Formula	Symmetry	Case	Theory	Remark	Result
TaNbI6Br2	C2	-	LDA	-	computed band gap Eg 0.24 eV
Co3Au2AgPb2	Amm2	-	PBEsol	-	V/N 17.6 Å3/atom
Ag6Au2Bi	Immm, No. 71	-	PBEsol	-	bulk modulus B0 112 GPa
Al4AsBP4	R3m, No. 160	-	PBEsol	-	E_form -0.33 eV/atom
AgCu2Sn5	Cm, No. 8	-	rev-vdW-DF2	-	density of electronic states g(E) within roughly 0.2 eV on either side of the Fermi level 0.398 states/eV per atom
Br6GaTi	R-3, No. 148	-	HSE06	-	bulk modulus B0 21 GPa
NbPt3	I4/mmm	-	PBEsol	-	density of electronic states g(E) within roughly 0.2 eV on either side of the Fermi level 0.517 states/eV per atom; mean carrier speed at the Fermi energy 4.665 10⁵ m/s
MoSe8Ta2W	P-6m2, No. 187	-1.6% [11-20] uniaxial strain	r2SCAN+D3(BJ)	-	unit-cell parameter c 25.96 Å; crystallographic density Dx 8.344 g cm⁻³; average nearest-neighbour interatomic distance 2.551 Å; shortest center-to-vertex distance in the Ta coordination polyhedron 2.568 Å; longest center-to-vertex distance in the Ta coordination polyhedron 2.582 Å; mean lateral strain ε_lat 0.307 %
HfZr3Mo2Si4	Cm	-	r2SCAN+SOC	doubtful: it includes the strain energy of another functional's geometry	E_form -0.84 eV/atom
Sc2RhCoGa4	Amm2	-	MACE-MPA-0 (machine-learned potential)	without LO-TO splitting	highest-frequency Γ mode without LO–TO splitting 224 cm^-1
Co2Cu3Pt3	Pm, No. 6	-	PBEsol	-	crystallographic density Dx 14.62 g cm⁻³; average nearest-neighbour interatomic distance 2.526 Å; lattice constant a 5.239 Å; cell length b 3.693 Å; unit-cell parameter c 5.734 Å; lattice parameter β (conventional cell) 113.8 deg
CdSnAsP	Ama2	C2 order with 58% unlike pairs	HSE06	-	computed band gap Eg 0.28 eV
BrI2Na3	P1, No. 1	P1 site ordering, fraction of unlike pairs = 50%	PBEsol	-	computed band gap Eg 3.57 eV
Ag2CuFeO4	P2/m, No. 10	shear strain of +6.75% between the [010] and [001] directions	PBEsol	-	average nearest-neighbour interatomic distance 1.937 Å; shortest center-to-vertex distance in the O coordination polyhedron 1.867 Å; longest center-to-vertex distance in the O coordination polyhedron 2.145 Å
In3AlP3As	P3m1	-1.5% biaxial strain in the (0001) plane	r2SCAN+D4	-	orientationally averaged effective hole mass (harmonic average) 0.230 m_0; energy relative to the unstrained structure 5.582 meV/atom; mean in-plane normal stress in the tension-positive convention -2.404 GPa
As7BIn6	R3m, No. 160	-	MS1	doubtful: it includes the strain energy of another functional's geometry	E_form -0.07 eV/atom
Ag3BiO4	Aem2, No. 39	-	HSE06	doubtful: it includes the strain energy of another functional's geometry	E_form -0.20 eV/atom
N4S3SeSr10	P1, No. 1	-3% biaxial strain parallel to (010)	HSE06	-	lattice constant a 7.200 Å; cell length b 7.469 Å; unit-cell parameter c 9.180 Å; crystallographic density Dx 4.206 g cm⁻³; average nearest-neighbour interatomic distance 2.609 Å; shortest center-to-vertex distance in the S coordination polyhedron 2.916 Å
Ca3Mn2N4	C2/m	spins ferromagnetic	r2SCAN	-	net magnetization 0.26 Bohr magnetons per atom
MgNi4Zn3	P4/mmm, No. 123	-	MACE-MPA-0 (machine-learned potential)	-	bulk modulus B0 126 GPa
Al2LuPd5	I4/mmm, No. 139	-	HSE06	-	density of electronic states g(E) within roughly 0.2 eV on either side of the Fermi level 0.202 states/eV per atom
CuAlTe2	Ama2	-	WC	doubtful: it includes the strain energy of another functional's geometry	E_form -0.27 eV/atom
Mo5TaTi	Fmm2, No. 42	-	PBEsol+DMFT	-	maximum dynamically screened moment of a d shell in the paramagnetic state 0.196 Bohr magnetons; highest instantaneous on-site magnetic moment of the d electrons 1.760 Bohr magnetons; ratio of the quasiparticle effective mass to the band mass 1.120
Re2S5SnTe	P3m1, No. 156	-	rMS-RPBEl	doubtful: it includes the strain energy of another functional's geometry	E_form 0.05 eV/atom
Ge2O7ScY	C2, No. 5	-	PBEsol	-	E_form -2.68 eV/atom
O6TeY2	I-42m, No. 121	-	revTPSS	-	computed band gap Eg 2.27 eV
AlGaN3Y	Imm2, No. 44	-	r2SCAN	-	crystallographic density Dx 5.750 g cm⁻³; average nearest-neighbour interatomic distance 2.084 Å; lattice constant a 3.076 Å; cell length b 4.605 Å; unit-cell parameter c 9.281 Å; mean distance between the aluminum site and the 6 closest atoms 2.148 Å
HfSe10Sn4	P-3m1, No. 164	+0.5% biaxial strain parallel to (0001)	r2SCAN+D3(BJ)	-	lattice constant a 3.827 Å; unit-cell parameter c 31.02 Å; crystallographic density Dx 6.088 g cm⁻³; average nearest-neighbour interatomic distance 2.706 Å; shortest center-to-vertex distance in the Hf coordination polyhedron 2.681 Å; longest center-to-vertex distance in the Hf coordination polyhedron 2.681 Å
Na2PbSe4Si	I-42m, No. 121	-	rVV10	-	E_form -0.73 eV/atom
Ge3Sc4Si	P-1, No. 2	P-1 site ordering, fraction of unlike pairs = 50%	r2SCAN	-	E_form -0.89 eV/atom
Rb3SeTaTe3	R3m, No. 160	-	HSE06	-	computed Eg^dir 2.152 eV
S4Se2VZr2	P3m1, No. 156	P = 2 GPa	r2SCAN+D3(BJ)	-	net magnetization 0.11 Bohr magnetons per atom